Crystal, Case, Method, Remark, "Log10 of the defect's diffusivity in cm²/s (charge +1, at 100 °C)", "Log10 of the defect's diffusivity in cm²/s (charge +1, at 200 °C)", "Log10 of the defect's diffusivity in cm²/s (charge +1, at 300 °C)", "Log10 of the defect's diffusivity in cm²/s (charge +1, at 400 °C)"
H_i in a-InGaZnO4 (quench rate 3 K/ps), 168-atom model no. 6, HSE06 (relaxed in HSE06) + transition-state theory with r2SCAN prefactors, "a learned potential made the glass; the activation energy is too high, to judge by measurements", -21.6, -17.2, -14.3, -12.2